compound, functional, remark, activation barrier from the adsorbed reactant [eV]
dissociation of adsorbed CHNH into adsorbed CH and NH on Si-terminated hexagonal MoSi2(10-11), optB88-vdW//rev-vdW-DF2, "the same calculation in rev-vdW-DF2 missed its lab check; the barrier may be too low, as DFT didn't follow the whole path", 1.08